Calculated properties

InGaZnO4 (amorphous), O atom (bonded to 2 In and 2 Zn at 1.99 to 2.14 Å), quenched sample no. 7, free of defects by r2SCAN with semicore states (remark: such values missed their lab check; a learned potential made the glass) => quadrupole coupling C_Q of ¹⁷O -2.74 MHz